Simulation summary

Formula & Space group & Theory & Volume [Å³/atom] \\
\hline
Ca$_3$Ni$_6$Sb$_4$As$_2$ & #71 & r²SCAN & 18.8 \\